DFT results

Within LDA on r2SCAN+rVV10 geometries, a freestanding nanosheet of polar Pmn2_1-phase HfO2 with (010) faces and 4 cation layers (pristine surface, indexed using lattice parameters 3.4, 5.1 and 3.8 Å) (remark: not checked against measurements) is found to have a surface energy γ (mean of both faces) of 1.27 J m⁻², a relative energy ΔE referenced to monoclinic P21/c bulk of 611.5 meV per cation, a ΔE_bulk of the parent phase relative to the m-phase (P21/c) of 101.0 meV per cation and a magnitude of the vacuum potential step across the slab of 0.00 eV.
Within ωB97X-D3(BJ), gaseous Ir(CO)2(NO)⁺ (doublet, cation of: dicarbonyl(nitrosyl)iridium) is found to have a stockholder (Hirshfeld) charge on Ir of 0.31 e, a lowest Hirshfeld charge on any carbonyl ligand of 0.19 e, a most positive stockholder (Hirshfeld) charge on a single carbon monoxide ligand of 0.24 e, a Hirshfeld charge on the nitrosyl ligand of 0.26 e, a Hirshfeld spin population on the Ir atom of 0.16 and a minimum Hirshfeld spin population on a single CO ligand of 0.01.
Within DD-r2SCAN + one-dimensional multiphonon theory with HSE06 coupling, the Ca_i defect in Si (μ_tot(q = +2) = 0 μB, μ_tot(q = +1) = 1 μB) (remark: from an extrapolated curve; other routes probably dominate; such values missed their lab check badly, and real capture can be far faster) is found to have a σ_n (direct multiphonon, 300 K, q = +2) of 3.1e-18 cm².
Within r2SCAN+rVV10//rev-vdW-DF2, the splitting of surface-bound Mo(NH2)Cl into surface-bound Mo(NH)Cl and one hydrogen adatom on the (001) face of beta-Mo2N terminated by molybdenum and nitrogen (remark: this method puts whole depositions too far uphill; the program warned about an electronic state) is found to have a reaction energy with each species adsorbed separately of -0.07 eV.
gallium-doped HfO2 in the polar Pca2_1 phase, Ga on 18.8% of cation sites with compensating V_O on 4.69% of O sites (zero stress, single Hf26Ga6O61 SQS, homogeneous polarization switching via Pbcm, O ions crossing the cation planes) was studied in DFT (PBEsol) (remark: the same calculation in r2SCAN+rVV10 missed its lab check; real films switch at far lower fields), where its intrinsic coercive field from the maximum slope of the switching path, forward equals 15.5 MV/cm and its E_c,int from the path's maximum slope, backward direction equals 19.5 MV/cm.
an O vacancy near the interface of amorphous HfO2 on monolayer MoS2 (2.1 Å into the amorphous HfO2 from interface 1, at a site bonded to 3 Hf) was studied in HSE06+D3(BJ) (remark: one site in one model), where its net spin polarization N↑ − N↓ in charge state +2 equals 0.00 Bohr magnetons and its closest Hf–Hf distance across the vacancy at charge +2 equals 3.58 Å.
Within rev-vdW-DF2 on r2SCAN+rVV10 geometries, the reaction Ti-O + NH3 → Ti-NH2 + H-O of one molecule with one Ti-O bond in amorphous phase of TiO2 (for cleavage of one 1.78 Å bond selected for a low transition-state energy, where the attacked Ti has 5 O neighbors and the departing O has 2 Ti neighbors, with an Ti–O–Ti angle of 131°) (remark: the same calculation in r2SCAN+rVV10 missed its lab check on reaction energies; a learned potential made the glass; other bonds change too; the search is unsure in glasses with a metal; the attacked bond doesn't fully break) is found to have an E(product) − E(empty glass) − E(free molecule) of 0.08 eV.
A Si atom (in C3H9Si; bonded to 3 C, and to 3 Mo of the surface) of reacted SiMe3Cl (split into C3H9Si (on Mo) and Cl (on Mo)) on pristine molybdenum (110) substrate (areal coverage of 0.89 per square nanometer) was studied in r2SCAN ΔSCF on r2SCAN+rVV10 geometries (remark: not checked against measurements; other products may be lower), where its Si 2p3/2 core-electron binding energy shift (ΔCEBE) from Si attached to 3 C and one Cl in an isolated Si(CH3)3Cl molecule after adding the work function of the surface without adsorbate equals -2.47 eV, its initial-state part of the Si 2p3/2 shift (relative to Si bonded to 3 C and Cl in gaseous SiMe3Cl, after adding the adsorbate-free surface's work function) equals 0.34 eV and its final-state (screening) part of the Si 2p3/2 shift (relative to Si bonded to 3 C and Cl in gaseous SiMe3Cl, after adding the adsorbate-free surface's work function) equals -2.81 eV.
AlTi (P4/mmm) (L10 structure, in tension along [001], other stresses relaxed) was studied in DFT (r2SCAN) (remark: past the first instability in r2SCAN), where its lowest phonon frequency at 20% tensile strain (small-supercell wavevectors, translational modes excluded, negative if imaginary) equals 2.53 THz and its lowest phonon frequency at 30% tensile strain (small-supercell wavevectors, translational modes excluded, negative if imaginary) equals -0.69 THz.
An O atom (bonded to 2 In and 2 Ga; to 2 In and 1 Ga without the defect; 2.92 Å from the defect) at an O vacancy holding one H (charge +1; as H on metal; the missing O was bonded to 3 In and 1 Ga; nearest metals Ga at 1.7 Å, In at 2.2 Å, In at 2.5 Å, Ga at 3.3 Å and In at 3.4 Å) in amorphous In-Ga oxide (In:Ga = 3:1) was studied in DFT (r2SCAN) (remark: such values missed their lab check; a learned potential made the glass), where its ¹⁷O QCC (C_Q) equals 2.71 MHz and its EFG tensor asymmetry equals 0.59.
Within transition-state theory on rev-vdW-DF2//r2SCAN+rVV10, the reaction [C4H9O3P]H* + HfCl4 → [C4H9O3P]HfCl3* + HCl at a full inhibitor layer of butylphosphonic acid (bound by BuPO3H2 + OH* → PC4H10O3* + H2O; 5.4 per nm²), less one molecule per cell, on amorphous Al2O3 with 7.2 OH per nm² (1.11 nm² cell, gas at 10 Pa) (remark: not checked against measurements; a chelated product may be lower; one patch of a glass that a learned potential made; the reference layer relaxed to a lower form; the slab has a lower form; with estimated vibrations) is found to have a log10 of the reverse rate constant in s⁻¹ at 250 °C of 11.5.
the gas-phase dissociative ionization e⁻ + Y(NH2)3 → Y(NH2)2 + NH2⁺ + 2 e⁻ was studied in PBE0-D3(BJ)//ωB97X-D3(BJ) (remark: not checked against measurements), where its reaction threshold energy from thermochemistry at 0 K equals 15.11 eV.
Within r2SCAN+rVV10, t-phase (P42/nmc) ZrO2 with Y and Sc dopants on 6.25% and 6.25% of the cation sites and compensating vacancies on 3.12% of the O sublattice (zero external stress, random alloy modelled by one Zr28Y2Sc2O62 SQS) (remark: not checked against measurements) is found to have an orientationally averaged ε_∞ of 4.99.
Within ωB97X-D3(BJ), gaseous SiHMe(OEt)2⁺ (doublet, cation of: diethoxy(methyl)silane (DEMS)) is found to have a stockholder (Hirshfeld) charge on Si of 0.59 e, a Hirshfeld charge of the monatomic H ligand on the Si center of 0.00 e, a Hirshfeld charge of the methyl ligand of 0.30 e, a least positive Hirshfeld charge on one ethoxo ligand of 0.04 e, a most positive Hirshfeld charge on one ethoxo ligand of 0.06 e and a Hirshfeld spin population on the Si atom of 0.13.
Within DFT (r2SCAN), the asymmetric 46.4° grain boundary (12 -11 5)/(16 -3 -5) (Σ29) in CsCl-type RuAl (remark: not checked against measurements) is found to have a GBE of 1.85 J m⁻².
Within r2SCAN+rVV10, an adsorbed gold cluster of 6 atoms on clean TiN(100) (adsorbed without reacting with the surface) (remark: this method missed its lab check; a larger cell may hold a lower, longer shape) is found to have an energy of the heaped or upright form less the flat-lying form of 0.74 eV.
Within rev-vdW-DF2//r2SCAN+rVV10, the etch step (*O)3SiCl + HF(g) + HF(g) → (*O)3SiF + HCl(g) + HF(g) (HF replacing Cl, with a second HF as the proton's relay) on Cl-terminated α-cristobalite SiO2(101) (4.9 Cl nm⁻²) (1.63 nm² surface cell) (remark: not checked against measurements) is found to have a ΔE_ads of the co-adsorbed reactant pair (negative if favorable) of -0.54 eV, an energy of reaction for infinitely separated reactants and products of -0.47 eV, a ΔE (separated reactants → adsorbed products) of -0.94 eV and a total desorption energy of the two gaseous products of 0.46 eV.
Within hybrid DFT (HSE06), interstitial Mo in Dy2O3 (Ia-3) is found to have a minimum Mo–O interatomic distance in charge state +6 of 1.91 Å, a minimum Mo–O interatomic distance in charge state +5 of 1.88 Å, a minimum Mo–O interatomic distance in charge state +4 of 2.00 Å, a minimum Mo–O interatomic distance in charge state +3 of 2.12 Å, a minimum Mo–O interatomic distance in charge state +2 of 2.17 Å and a minimum Mo–O interatomic distance in charge state +1 of 2.24 Å.
Within r2SCAN + Boltzmann transport with a constant mean free path, BCl6Sc4 (Pbam) (geometry optimized at the r²SCAN level, axis convention c < a < b) (remark: not checked against measurements) is found to have an orbital magnetoresistance with the field perpendicular to the current (three-axis average, field × mean free path = 100 T nm) of 0.30 %, an orbital magnetoresistance with the field perpendicular to the current (three-axis average, field × mean free path = 1000 T nm) of 19 %, a longitudinal orbital MR (three-axis average, field × mean free path = 100 T nm) of 0.16 % and a longitudinal orbital MR (three-axis average, field × mean free path = 1000 T nm) of 5.5 %.
the gas-phase dissociation RuCp(SiH3)(CO) → RuCp(CO) + SiH3 was studied in ωB97M-V//ωB97X-D3(BJ) (remark: not checked against measurements), where its BDE(0 K) equals 3.47 eV.
Within ωB97M-V//ωB97X-D3(BJ), the gas-phase oxidative addition Ir(MeCp) + CH4 → IrH(MeCp)(CH3) (remark: this method missed its lab check on activation energies; a lower saddle may exist; one step's saddle wasn't found in DFT; strong spin-orbit coupling is left out) is found to have an enthalpy change at 298 K from the separated reactants to the singlet activated complex of step 2 of 2 of -47.6 kJ/mol.
Within LAK on r2SCAN geometries, Si3Ge:Al (P-4m2, [Al] = 1.9×10²⁰ cm⁻³, 1.56% of Ge sites) (chemically ordered alloy, periodic neutral impurities, r2SCAN lattice of the undoped host, spin-orbit coupling neglected) (remark: not checked against measurements) is found to have an energy of the conduction valley at 0.33 of the way from Γ to Z relative to the band edge (undoped host) of 0.156 eV and a change on doping in the energy of the conduction valley at 0.33 of the way from Γ to Z relative to the band edge of -0.005 eV.
Within DFT (r2SCAN), the N_i defect in β-N4Si3 (charge 0, C1 but nearly Cs symmetry, local vibrational mode: the 2nd highest of 2, an asymmetric Si-N-Si stretch, in a phonon gap) (remark: its lab check passed, but had no case like this) is found to have a harmonic wavenumber of 824 cm-1, a harmonic vibrational frequency with the defect's ¹⁴N replaced by ¹⁵N of 817 cm-1 and an ω_harm (¹⁴N → ¹⁵N at an N 1.32 Å from the defect N) of 814 cm-1.
A surface Zn atom (bonded to 3 O, and to O of the adsorbate; 1.4 Å below the adsorbate-free surface's top heavy atom) beside the adsorbed product of the step O-GaEt2* + H2O → O-GaEt(OH)* + C2H6 (earlier: GaEt3 binds at O-H and loses Et as C2H6) on hydroxyl-covered wurtzite-type ZnO(0001) bearing 5.6 bridge-bonded OH groups per square nanometer (areal coverage of 0.92 per square nanometer) was studied in r2SCAN+rVV10 (remark: the slab has an unscreened polarization field; the product may have lower forms), where its length of the shortest zinc–oxygen bond equals 1.93 Å, its max. Zn-O bond distance equals 1.97 Å and its Zn(surface)-O(adsorbate) bond distance equals 2.01 Å.
w-AlN:(Zn,O) with Zn substituting 2.08% of cations and O substituting 2.08% of anions (zero pressure, single Al47ZnN47O SQS realization, lowest switching path found with all atoms free to move independently, 48 f.u.) was studied in HSE06 on r2SCAN+rVV10 geometries, where its computed energy gap (at the transition state) equals 4.86 eV.
a parallel-plate capacitor of wurtzite-type Al0.67Sc0.33N(0001) with both Al(111) plates grounded (8 cation planes thick, ordered alloy with zigzag chains of the rarer cation, fcc Al strained to fit the film, abrupt single-domain model, with 1 N removed and 1 O added for each outermost cation at its top interface, polarized away from the top interface) was studied in r2SCAN+rVV10 (remark: not checked against measurements), where its zero-field surface-normal polarization of the local structure at mid-thickness (layered hexagonal P6₃/mmc phase taken as P = 0) equals 109.4 μC/cm2, its electric displacement field (D) at the film midplane equals 110.9 μC/cm2, its perpendicular strain ε_⊥ at the centre of the film, measured from bulk with the same in-plane lattice equals 0.3 % and its mean out-of-plane polar shift between the cation and anion sublattices in the bulk equals 0.50 Å.
Within r2SCAN+rVV10//rev-vdW-DF2, Ni(EtCp)2 adsorbed on Al/Ni-terminated NiAl(110) precovered with 12.2 Al per nm² (surface cell area 1.64 nm²) (remark: the same calculation in rev-vdW-DF2 missed its lab check on clean surfaces) is found to have an adsorption energy E_ads (negative = bound) of -1.37 eV.
Within DD-PBE0 on HSE06 geometries, a N_C-V_Si pair in 3C-CSi (F-43m) (3C structure, defect charge 0, electron spin 3/2, nearly C3v-symmetric) (remark: such values missed their lab check; a state with opposed spins is lower; not HSE06's ground state; not corrected for spin contamination) is found to have a spin-spin contribution to the zero-field splitting D of 1269 MHz and a magnitude of the spin-spin contribution to the fine-structure parameter E of 0.00 MHz.
The N_i defect in AlN (charge 0, spin 1/2, about Cs symmetry, nucleus: N with 1 N at 1.36 Å and 2 Al at 1.83 to 1.84 Å, part of the defect and with the most spin) was studied in hybrid DFT (HSE06), where its ¹⁴N A-tensor eigenvalue of smallest magnitude equals -11.6 MHz, its ¹⁴N A-tensor eigenvalue of intermediate magnitude equals -12.2 MHz, its ¹⁴N hyperfine A-tensor eigenvalue with the largest absolute value equals 83.8 MHz and its core-polarization correction to the ¹⁴N Fermi-contact hyperfine coupling equals -31.4 MHz.
the gas-phase ion-pair formation e⁻ + W(OH) → W⁺ + OH⁻ + e⁻ was studied in B2GP-PLYP-D3(BJ)//ωB97X-D3(BJ) (remark: not checked against measurements; a ground state's spin is unsure), where its reaction threshold energy from thermochemistry at 0 K equals 10.42 eV.
Within RPBE//rev-vdW-DF2, COH* → OH* + C* on Ru/Si-terminated RuSi(110) (CsCl structure) (remark: the surface itself rearranges) is found to have an energy barrier for the surface reaction from the adsorbed initial state of 1.15 eV.
Within LDA on r2SCAN+rVV10 geometries, a slab model of the orthorhombic Pca21 Hf0.5Zr0.5O2 (011) surface (free-standing, 8 cation layers) (polar axis c, Hf and Zr in alternate planes, with 1 × (3 O replaced by 2 N) on each face per 37 Å² cell) (remark: not checked against measurements; includes the effect of the field from its faces' net charge) is found to have a slab excess energy over the bulk crystal and isolated NH3 and H2O at 0 K, divided by the combined area of both faces of 3.662 J m⁻² and an excess energy over the bulk monoclinic (P21/c) polymorph and free NH3 and H2O molecules at 0 K of 1114.2 meV per cation.